PBEsol run on Hf2Zn3Ga (Pmm2, #25) finished: atomic volume = 16.2 Å³/atom
LDA run on KBC (P63/mmc, #194) finished: elastic stiffness coefficient c44 = 53.13 GPa, Hill-averaged Poisson ratio = 0.188, polycrystalline P-wave velocity = 9.334 km s⁻¹, aggregate shear-wave velocity V_S = 5.785 km s⁻¹, θ_D^el = 854.9 K
r²SCAN run on HgZnSTe (I212121, #24), [001] axis strained uniaxially by +1.5% finished: atomic volume = 27.0 Å³/atom
PET-MAD-S 1.6 (machine-learned potential) run on InGaNSb (R3m, #160) (remark: doubtful: it relaxed to a cell whose proportions differ from the given one's by over 8%) finished: formation enthalpy = 0.03 eV atom⁻¹
PBEsol run on ScAuC2 (Amm2, #38) (remark: without LO-TO splitting) finished: top zone-centre optical mode = 1428 1/cm
PET-OMAD-S (machine-learned potential) run on stannite-type CCdTS, [001] axis strained uniaxially by -1.2% finished: energy difference ΔE with respect to the unstrained lattice = 0.357 meV/atom, uniaxial tensile stress (negative in compression) = -0.451 GPa
PBEsol run on Hg3BeSeTe3 (Pmm2) finished: formation enthalpy = -0.19 eV atom⁻¹
r²SCAN run on Ga2B2AsBi3 (C2, #5) finished: formation enthalpy = 0.31 eV atom⁻¹
PET-OMAD-S (machine-learned potential) run on Hf3Pt3Ge2C (I-4m2, #119) finished: atomic volume = 18.0 Å³/atom
r²SCAN run on SnGe12Si3 (P3m1, #156), (0001) biaxial strain, ε = +1.5% finished: calculated energy band gap = 0.00 eV
LDA run on InSc (P4/mmm) finished: electronic DOS in a window of about ±0.2 eV centered on the Fermi energy = 0.978 states/eV per atom, average Fermi velocity = 2.823 10⁵ m/s
PBEsol run on BaSbAs (Amm2) finished: formation enthalpy = -0.81 eV atom⁻¹
HSE06 run on η-AuSn4 (Ccce) finished: electronic DOS in a window of about ±0.2 eV centered on the Fermi energy = 0.385 states/eV per atom
PBEsol run on TiMnRhSn (F-43m, #216) finished: G_VRH = 96.58 GPa, E_Hill = 250.3 GPa, elastic stiffness coefficient c11 = 323.8 GPa, elastic stiffness coefficient c12 = 144.4 GPa, elastic stiffness coefficient c44 = 101.5 GPa, Hill-averaged Poisson ratio = 0.296
LDA run on MgCu2SiTe4 (I-42m, #121) finished: calculated energy band gap = 0.69 eV
rVV10 run on NiO2F2 (P-1, #2) finished: calculated energy band gap = 0.70 eV